Simulation summary

With transition-state theory on ωB97M-V//r2SCAN+rVV10, we obtain for the reaction O-H* + HfCl4 → O-HfCl3* + HCl at a full inhibitor layer of 1,3-dimethylimidazol-2-ylidene (bound by IMe + H* → C5H9N2*; 0.7 per nm²) on amorphous SiO2 with 4.1 OH per nm² (1.45 nm² cell, gas at 10 Pa) (remark: not checked against measurements; one patch of a glass that a learned potential made; the slab has a lower form; with estimated vibrations) a log10(net TOF / s⁻¹) at 150 °C, without competing reactions of 2.4, a log10(net TOF / s⁻¹) at 250 °C, without competing reactions of 3.9 and a log10(net TOF / s⁻¹) at 350 °C, without competing reactions of 4.1. With harmonic transition-state theory on RPBE//rev-vdW-DF2, we obtain for H₂O* → OH* + H* on Mo(110) precovered with 10.7 O/nm² (1.12 nm² cell) (remark: the layer rearranges into a lower form than its reference; the layer has a lower arrangement that the search missed; counts from the reactant's rearranged layer) a log₁₀ of the forward rate constant kf (s⁻¹) at 200 °C of 5.2, a log₁₀ of the forward rate constant kf (s⁻¹) at 300 °C of 6.5, a log₁₀ of the forward rate constant kf (s⁻¹) at 400 °C of 7.4 and a base-10 logarithm of the per-site reverse rate constant in s⁻¹ at 300 °C and unit coverages of -0.7. Calculations on Ge_Ru at the prismatic ⟨a⟩ edge dislocation in Ru (space group P6₃/mmc) (Burgers vector 1/3⟨11-20⟩, line along [0001], glide plane (1-100), one defect per 8.5 Å of line) with DFT (PBEsol) yield a Ge nearest-neighbour distance at the dislocation core of 2.38 Å, a Loewdin partial charge of the germanium atom at the dislocation core of -0.38 e, a distance from the dislocation core center to the most stable site of 0.7 Å and an excess Voronoi volume of the lowest-energy site, evaluated in the undecorated dislocation core of 3.6 %. With LAK on r2SCAN geometries, we obtain for an In atom (neighbours O at 2.09, 2.10, 2.15, 2.18 and 2.22 Å; nearest metal Zn at 3.21 Å; 3.49 Å from the defect) at an O vacancy holding one H (charge 0; as H on metal; the missing O was bonded to 2 In and 1 Zn; nearest metals In at 1.8 Å, In at 1.9 Å, Zn at 2.2 Å, Zn at 2.5 Å and In at 3.5 Å) in low-density a-InGaZnO₄ (ρ = 5.24 g/cm³) (remark: a learned potential made the glass; this form is never the stable one in HSE06) a site-projected s spin magnetisation (PAW sphere) of 0.002 electrons, a p-orbital spin population in the atom's PAW sphere of 0.000 electrons and a l = 2 spin population in the atom's PAW augmentation sphere of 0.000 electrons. Calculations on Co(EtCp)2 adsorbed on hydroxylated α-Al2O3(0001), with 15.3 bridging OH per nm² (coverage 0.73 per nm², intact) with ωB97M-V//r2SCAN+rVV10 (remark: not checked against measurements) yield a ΔE_ads (negative means binding) of -1.10 eV. Calculations on Niᵢ in monoclinic HfO₂ (charge +2, no free-carrier scattering, averaged over directions) with r2SCAN + T-matrix and Boltzmann transport (remark: this method missed its lab check on dopants that give free carriers; the defect's scattering is probably a little low; the host's anharmonic force constants fit less well than usual) yield a defect concentration for a 10% reduction in lattice thermal conductivity at 300 K of 6.7e+19 cm⁻³. Calculations on HCOO(a) → CO₂(a) + H(a) on the Ir(111) facet with r2SCAN+rVV10//rev-vdW-DF2 (remark: the same calculation in rev-vdW-DF2 missed its lab check) yield an activation energy from the adsorbed reactant of 1.06 eV. Calculations on the reaction N-H* + Hf(NMe2)4 → N-Hf(NMe2)3* + HNMe2 (Hf(NMe2)4 = tetrakis(dimethylamido)hafnium) at a full inhibitor layer of acetic acid (bound by AcOH + NH2* → C2H3O2* + NH3; 4.3 per nm²) on amorphous Si₃N₄ with 4.3×10¹⁴ cm⁻² NH₂ and 4.3×10¹⁴ cm⁻² NH (1.16 nm² cell) with HSE06-D3(BJ)//r2SCAN+rVV10 (remark: not checked against measurements; its edge-sharing tetrahedra may be unusually reactive; one patch of a glass that a learned potential made; the slab has a lower form) yield a transition-state energy relative to the separated reactants of 0.57 eV, a reaction barrier from the adsorbed state of 1.39 eV, an ETS(inhibited) − ETS(uninhibited), each at its best site of 1.49 eV, a ΔEr for forming the adsorbed products from the non-interacting reactants of 0.20 eV and a reaction energy from the separated reactants to the separated products of -0.20 eV. With r2SCAN+rVV10, we obtain for the band of the Si-Cl stretch of Cl bonded to Si (mixed with the motion of the slab's own bonds; 2 modes per cell) at the reacting site after the step SiH2Cl2(g) → SiH2Cl* + Cl* (at two bonded surface atoms (bare Si and bare Si)) on otherwise hydrogen-terminated Si(110) surface (1.3 nm² cell) (remark: the product may have lower forms) an intensity-weighted mean harmonic frequency of 537 cm⁻¹ and a vibrational wavenumber in the harmonic approximation with hydrogen exchanged for deuterium of 530 cm⁻¹. With HSE06-D3(BJ)//r2SCAN+rVV10, we obtain for the reaction CaCl* + F* + SiCl4(g) → CaCl2* + SiFCl3(g) at a top Ca atom (originally bonded to 7 F) on (111) CaF₂ (1.52 nm² cell) (remark: not checked against measurements) a reaction energy of the ligand uptake step of -0.68 eV. With r2SCAN with semicore states, we obtain for an O atom (bonded to 4 Zn at 1.92 to 2.02 Å) in amorphous In-Ga-Zn-O (In:Ga:Zn = 1:3:6) (defect-free, quenched sample 2) (remark: such values missed their lab check; a learned potential made the glass) a ¹⁷O quadrupolar coupling constant C_Q of 0.71 MHz. Calculations on the reaction Hf(NMe2)4 → C8H23HfN4* + H* (by C-H scission; Hf(NMe2)4 = tetrakis(dimethylamido)hafnium) at a full inhibitor layer of ethanol (bound by EtOH → C2H5O* + ½ H2; 5.4 per nm²), less one molecule per cell, on Co(0001) (clean surface) (1.47 nm² cell, gas at 10 Pa) with transition-state theory on optB88-vdW//r2SCAN+rVV10 (remark: not checked against measurements; assumes that the H is carried off; the reference layer relaxed to a lower form; with estimated vibrations) yield a log10(net TOF / s⁻¹) at 150 °C, without competing reactions of -12.3, a log10(net TOF / s⁻¹) at 250 °C, without competing reactions of -11.0 and a log10(net TOF / s⁻¹) at 350 °C, without competing reactions of -10.1. Calculations on the WCl₄(OH₂) + O⁺ + 2e⁻ channel in the electron ionization of gas-phase WOCl₄(OH₂) with B2GP-PLYP-D3(BJ)//ωB97X-D3(BJ) (remark: not checked against measurements) yield a thermodynamic threshold (T = 0 K) of 19.97 eV. With r2SCAN-D4//ωB97X-D3(BJ), we obtain for gaseous ZrF2(NMe2) (name: (dimethylamido)difluorozirconium) (remark: not checked against measurements) an ionisation energy (vertical) of 6.79 eV, an adiabatic ionization energy (AIE) of 6.67 eV, a vertical EA of 0.37 eV, an adiabatic electron affinity Eea of 0.43 eV and an anion vertical detachment energy of 0.45 eV. With PBEsol + Boltzmann transport with a constant mean free path, we obtain for full-Heusler Ni2HfSn (space group Fm-3m) (r2SCAN structure) (remark: the same calculation in r2SCAN missed its lab check) an apparent Hall density at T = 295 K based on the magnitude of the average RH of 2.02 ×10²² cm⁻³ and a Hall mobility per nm of mean free path at 295 K of 2.32 cm²/Vs. With rev-vdW-DF2, we obtain for AlCl* dissociation to Al* and Cl* on Al-terminated RuAl(100) (remark: this method puts whole depositions too far uphill) a reaction energy relative to isolated adsorbed species, without coadsorbate interactions of -0.10 eV.